formula & space group & functional & result \\
\hline
tetragonal Co₅Sb₅Ta₄ & I4̄, No. 82 & r2SCAN & effective mass of electrons in the (001) plane 1.7 m_0; c-axis electron effective mass 1.6 m_0 \\
triclinic F₅O₇V₄ & P1, No. 1 & r2SCAN+U & electron mass parallel to the b-axis 0.95 m_0; electron effective mass along a 15 m_0 \\
orthorhombic Ni₂Sn₂VY & Pmn2₁, No. 31 & r2SCAN & c-axis electron effective mass 0.80 m_0; electron effective mass along a 1.3 m_0; electron mass parallel to the b-axis 3.7 m_0 \\
Sr6FeN5 & P63/mcm & r2SCAN & effective mass of electrons in the (001) plane 2.3 m_0 \\
tetragonal Br₄I₂K₂Pt & I4/mmm, No. 139 & r2SCAN+rVV10 & effective mass of electrons in the (001) plane 0.47 m_0; c-axis electron effective mass 0.32 m_0 \\
tetragonal Bi₂MgO₄ & P4₂/mbc, No. 135 & r2SCAN & effective mass of electrons in the (001) plane 3.9 m_0; c-axis electron effective mass 0.58 m_0 \\
orthorhombic Cu₃O₈Pb₂Sr₂Y & Pmna, No. 53 & r2SCAN & c-axis electron effective mass 0.70 m_0; electron effective mass along a 0.71 m_0; electron mass parallel to the b-axis 2.8 m_0 \\
rhombohedral CdCl₆Pa & R3̄, No. 148 & r2SCAN+rVV10 & effective mass of electrons in the (001) plane 4.9 m_0; c-axis electron effective mass 2.6 m_0 \\